DFT results

Formula, Space group, Case, Functional, Interatomic distance for the most elongated Ru–Ru neighbor pair under 0% tensile strain [Å], Interatomic distance for the most elongated Ru–Ru neighbor pair under 1% tensile strain [Å], Interatomic distance for the most elongated Ru–Ru neighbor pair under 2.5% tensile strain [Å], Interatomic distance for the most elongated Ru–Ru neighbor pair under 5% tensile strain [Å], Interatomic distance for the most elongated Ru–Ru neighbor pair under 7.5% tensile strain [Å], Interatomic distance for the most elongated Ru–Ru neighbor pair under 10% tensile strain [Å]
Ru, P63/mmc, "ordered alloy with W on 1 of 16 Ru sites, neutral Ru15W cell of symmetry P-6m2, in tension along [0001], other stresses relaxed", r²SCAN, 2.638, 2.654, 2.678, 2.720, 2.760, 2.799